Calculated properties

According to PBEsol ΔSCF on r2SCAN+rVV10 geometries, a C atom (in C2H7NSi; bonded to 3 H and N; one of 2 alike) of the adsorbed product of the step O-SiH(NMe2)2* + H → O-SiH(NMe2)* + HNMe2 (earlier: SiH(NMe2)3 binds at O-H and loses NMe2 as HNMe2) on hydroxylated α-cristobalite SiO2(101) (single silanols, 4.9 OH/nm²) (adsorbate coverage of 0.61 per nm²) (remark: its lab check passed, but had no case like this; the product may have lower forms) has a core-level C 1s binding energy (from the vacuum level of the adsorbate-free surface, calibrated to one measured line) of 291.30 eV.